Within GGA-PBEsol, In₆P₅As (space group C222) is found to have a maximum first-shell In–neighbour separation r_max of 2.613 angstrom. Within GGA-PBE, InCrO3 (space group Pna21) (+0.8% biaxial strain in the (100) plane) is found to have a maximum first-shell In–neighbour separation r_max of 2.456 angstrom and a strain perpendicular to the (100) plane of -0.613 %. InAlGa2N3P (space group Pm) (-3% biaxial strain in the (001) plane) was studied in r²SCAN, where its maximum first-shell In–neighbour separation r_max equals 2.378 angstrom and its strain perpendicular to the (001) plane equals 2.424 %. In₄TeSe₂S (space group Fmm2) (-2% biaxial strain in the (001) plane) was studied in r²SCAN, where its maximum first-shell In–neighbour separation r_max equals 3.595 angstrom and its strain perpendicular to the (001) plane equals 1.757 %. Within LDA, AlIn₆As₄Sb₃ (space group Imm2) (+1% biaxial strain in the (001) plane) is found to have a maximum first-shell In–neighbour separation r_max of 2.771 angstrom and a strain perpendicular to the (001) plane of -1.155 %. Within r²SCAN, In₃Au₂Pd (space group Cmmm) (-1% biaxial strain in the (100) plane) is found to have a maximum first-shell In–neighbour separation r_max of 3.274 angstrom and a strain perpendicular to the (100) plane of 0.992 %. Within GGA-PBEsol, La11Ni4In9 (space group Cmmm) is found to have a maximum first-shell In–neighbour separation r_max of 3.781 angstrom. Sc2In3Al3N8 (space group Cmm2) was studied in GGA-PBE, where its maximum first-shell In–neighbour separation r_max equals 2.185 angstrom. Within r²SCAN, In₂Ga₂AsSb₃ (space group Pm) (-2% biaxial strain in the (100) plane) is found to have a maximum first-shell In–neighbour separation r_max of 2.815 angstrom and a strain perpendicular to the (100) plane of 1.072 %. Sc2InGaN4 (space group P21/m) (-1.6% biaxial strain in the (001) plane) was studied in GGA-PBEsol, where its maximum first-shell In–neighbour separation r_max equals 2.304 angstrom and its strain perpendicular to the (001) plane equals 0.816 %. In4GaP2As3 (space group Imm2) (+2% biaxial strain in the (100) plane) was studied in GGA-PBE, where its maximum first-shell In–neighbour separation r_max equals 2.695 angstrom and its strain perpendicular to the (100) plane equals -1.149 %. Within GGA-PBE, GaInPAs (space group Pmm2) is found to have a maximum first-shell In–neighbour separation r_max of 2.634 angstrom.